the reaction Ru(tmm)(CO)3* → Ru(CH2C(CH)CH2)(CO)3* + H* on Ru(10-15) (tmm: trimethylenemethane) was studied in RPBE//rev-vdW-DF2 (remark: this method puts whole depositions too far uphill), where its surface reaction energy ΔE, each adsorbate in its own cell equals -0.69 eV.